Within HSE06 + spin-orbit coupling, n-type carriers in luzonite-type In₀.₂₅Ga₀.₇₅N is found to have a Seebeck coefficient at 300 K and a carrier concentration of 1e+18 cm⁻³ of -263 uV/K, a Seebeck coefficient at 300 K and a carrier concentration of 1e+19 cm⁻³ of -99 uV/K and a Seebeck coefficient at 300 K and a carrier concentration of 1e+20 cm⁻³ of -26 uV/K.
Within r²SCAN + spin-orbit coupling, valence-band holes in Ba₂Sr₂P₂O (space group I4/mmm) (remark: The undoped crystal's own electrons and holes change the coefficient by 10 μV/K or more up to 10¹⁸ per cm³ at 900 K, and the second set's often at heavier doping and lower temperature too. Those values hang on the gap, and on giving electrons and holes the same relaxation time. r2SCAN usually makes a gap too narrow. HSE06 gives these bands a gap of 1.19 eV) is found to have a Seebeck coefficient at 300 K and a carrier concentration of 1e+18 cm⁻³ of 424 uV/K, a Seebeck coefficient at 300 K and a carrier concentration of 1e+19 cm⁻³ of 239 uV/K, a Seebeck coefficient at 300 K and a carrier concentration of 1e+20 cm⁻³ of 111 uV/K and a Seebeck coefficient at 300 K and a carrier concentration of 1e+21 cm⁻³ of 52 uV/K.
Electrons in clinopyroxene CaZnGe2O6 (space group C2/c) was studied in r²SCAN + spin-orbit coupling, where its Seebeck coefficient at 300 K and a carrier concentration of 1e+18 cm⁻³ equals -362 uV/K, its Seebeck coefficient at 300 K and a carrier concentration of 1e+19 cm⁻³ equals -176 uV/K and its Seebeck coefficient at 300 K and a carrier concentration of 1e+20 cm⁻³ equals -51 uV/K.
Within HSE06 + spin-orbit coupling, n-type carriers in AsO₂ (space group Pnma) is found to have a Seebeck coefficient at 300 K and a carrier concentration of 1e+18 cm⁻³ of -580 uV/K, a Seebeck coefficient at 300 K and a carrier concentration of 1e+19 cm⁻³ of -382 uV/K, a Seebeck coefficient at 300 K and a carrier concentration of 1e+20 cm⁻³ of -193 uV/K and a Seebeck coefficient at 300 K and a carrier concentration of 1e+21 cm⁻³ of -54 uV/K.
Within HSE06 + spin-orbit coupling, n-type carriers in CuGa₂AsS₂ (space group I-4m2) is found to have a Seebeck coefficient at 300 K and a carrier concentration of 1e+18 cm⁻³ of -259 uV/K, a Seebeck coefficient at 300 K and a carrier concentration of 1e+19 cm⁻³ of -99 uV/K and a Seebeck coefficient at 300 K and a carrier concentration of 1e+20 cm⁻³ of -28 uV/K.
N-type carriers in LiNbO3-type LiTaO₃ was studied in HSE06 + spin-orbit coupling, where its Seebeck coefficient at 300 K and a carrier concentration of 1e+18 cm⁻³ equals -648 uV/K, its Seebeck coefficient at 300 K and a carrier concentration of 1e+19 cm⁻³ equals -451 uV/K, its Seebeck coefficient at 300 K and a carrier concentration of 1e+20 cm⁻³ equals -268 uV/K and its Seebeck coefficient at 300 K and a carrier concentration of 1e+21 cm⁻³ equals -126 uV/K.
N-type carriers in Mg₃NF₃ (space group Pm-3m) was studied in r²SCAN + spin-orbit coupling, where its Seebeck coefficient at 300 K and a carrier concentration of 1e+18 cm⁻³ equals -379 uV/K, its Seebeck coefficient at 300 K and a carrier concentration of 1e+19 cm⁻³ equals -191 uV/K and its Seebeck coefficient at 300 K and a carrier concentration of 1e+20 cm⁻³ equals -57 uV/K.
Within HSE06 + spin-orbit coupling, n-type carriers in SrSnS₃ (space group Pnma) is found to have a Seebeck coefficient at 300 K and a carrier concentration of 1e+18 cm⁻³ of -516 uV/K, a Seebeck coefficient at 300 K and a carrier concentration of 1e+19 cm⁻³ of -320 uV/K, a Seebeck coefficient at 300 K and a carrier concentration of 1e+20 cm⁻³ of -144 uV/K and a Seebeck coefficient at 300 K and a carrier concentration of 1e+21 cm⁻³ of -34 uV/K.
Within HSE06 + spin-orbit coupling, holes in BaSr2AlO4F (space group I4/mcm) is found to have a Seebeck coefficient at 300 K and a carrier concentration of 1e+18 cm⁻³ of 664 uV/K, a Seebeck coefficient at 300 K and a carrier concentration of 1e+19 cm⁻³ of 466 uV/K, a Seebeck coefficient at 300 K and a carrier concentration of 1e+20 cm⁻³ of 273 uV/K and a Seebeck coefficient at 300 K and a carrier concentration of 1e+21 cm⁻³ of 108 uV/K.
N-type carriers in TlYS₂ (space group R-3m) was studied in r²SCAN + spin-orbit coupling, where its Seebeck coefficient at 300 K and a carrier concentration of 1e+18 cm⁻³ equals -612 uV/K, its Seebeck coefficient at 300 K and a carrier concentration of 1e+19 cm⁻³ equals -414 uV/K, its Seebeck coefficient at 300 K and a carrier concentration of 1e+20 cm⁻³ equals -221 uV/K and its Seebeck coefficient at 300 K and a carrier concentration of 1e+21 cm⁻³ equals -66 uV/K.
Within r²SCAN + spin-orbit coupling, valence-band holes in ZnBeS₂ (space group Pmc2₁) is found to have a Seebeck coefficient at 300 K and a carrier concentration of 1e+18 cm⁻³ of 483 uV/K, a Seebeck coefficient at 300 K and a carrier concentration of 1e+19 cm⁻³ of 288 uV/K, a Seebeck coefficient at 300 K and a carrier concentration of 1e+20 cm⁻³ of 119 uV/K and a Seebeck coefficient at 300 K and a carrier concentration of 1e+21 cm⁻³ of 51 uV/K.
Valence-band holes in CoP₂ (space group P2₁/c) was studied in HSE06 + spin-orbit coupling, where its Seebeck coefficient at 300 K and a carrier concentration of 1e+18 cm⁻³ equals 473 uV/K, its Seebeck coefficient at 300 K and a carrier concentration of 1e+19 cm⁻³ equals 284 uV/K, its Seebeck coefficient at 300 K and a carrier concentration of 1e+20 cm⁻³ equals 150 uV/K and its Seebeck coefficient at 300 K and a carrier concentration of 1e+21 cm⁻³ equals 56 uV/K.
Valence-band holes in LaAgOS (space group P4/nmm) was studied in r²SCAN + spin-orbit coupling, where its Seebeck coefficient at 300 K and a carrier concentration of 1e+18 cm⁻³ equals 556 uV/K, its Seebeck coefficient at 300 K and a carrier concentration of 1e+19 cm⁻³ equals 360 uV/K, its Seebeck coefficient at 300 K and a carrier concentration of 1e+20 cm⁻³ equals 176 uV/K and its Seebeck coefficient at 300 K and a carrier concentration of 1e+21 cm⁻³ equals 51 uV/K.
Within HSE06 + spin-orbit coupling, n-type carriers in TaIrSi (space group Pnma) is found to have a Seebeck coefficient at 300 K and a carrier concentration of 1e+18 cm⁻³ of -3 uV/K, a Seebeck coefficient at 300 K and a carrier concentration of 1e+19 cm⁻³ of -3 uV/K, a Seebeck coefficient at 300 K and a carrier concentration of 1e+20 cm⁻³ of -3 uV/K and a Seebeck coefficient at 300 K and a carrier concentration of 1e+21 cm⁻³ of -6 uV/K.
Within r²SCAN + spin-orbit coupling, n-type carriers in ordered In₀.₇₅Ga₀.₂₅N (space group Cm) (remark: The undoped crystal's own electrons and holes change the coefficient by 10 μV/K or more up to 10¹⁸ per cm³ at 600 K and up to 10¹⁸ at 900 K, and the second set's often at heavier doping and lower temperature too. Those values hang on the gap, and on giving electrons and holes the same relaxation time. r2SCAN usually makes a gap too narrow. HSE06 gives these bands a gap of 1.02 eV) is found to have a Seebeck coefficient at 300 K and a carrier concentration of 1e+18 cm⁻³ of -142 uV/K and a Seebeck coefficient at 300 K and a carrier concentration of 1e+19 cm⁻³ of -48 uV/K.
Within r²SCAN + spin-orbit coupling, electrons in BaLaCuTeSe2 (space group Cmcm) is found to have a Seebeck coefficient at 300 K and a carrier concentration of 1e+18 cm⁻³ of -455 uV/K, a Seebeck coefficient at 300 K and a carrier concentration of 1e+19 cm⁻³ of -260 uV/K, a Seebeck coefficient at 300 K and a carrier concentration of 1e+20 cm⁻³ of -95 uV/K and a Seebeck coefficient at 300 K and a carrier concentration of 1e+21 cm⁻³ of -22 uV/K.